Computed values

NbTaAl<sub>2</sub>N<sub>4</sub>O<sub>2</sub> (P1, #1), -0.8% [100] uniaxial strain / PET-OMat-S (machine-learned potential) / cell volume per atom: 16.5 Å^3/atom